Computed values

Task: estimate the r2SCAN+rVV10 result for an Ir atom (bonded to 5 C, and to 3 Ir of the surface) of intact adsorbed (1,3-cyclohexadiene)(methylcyclopentadienyl)iridium on clean Ir(111) surface (coverage 0.98 per nm²) (remark: partly dissociated, with a bond stretched by over 18%).
Answer: shortest Ir-C bond distance 2.11 Å, maximum Ir–C bond length 2.23 Å, shortest bond length Ir-Ir (to the surface) 2.55 Å, longest bond length Ir-Ir (to the surface) 2.80 Å and height relative to the topmost heavy atom of the surface before adsorption 2.1 Å